DFT results

Q: What does vdW-DF2 give for OH adsorbed on TiN(111) whose next N layer is made up entirely of O, with one H per three O, attached to O (coverage 1.08 per nm², reacted: split into O (on Ti) and OH2 (with OH from the surface, unbound), 1 O-H bond opened) (remark: not checked against measurements; an idealized termination; other products may be lower)?
A: The ΔE$_{ads}$, reactive, from the gas phase (exothermic < 0) is -3.62 eV.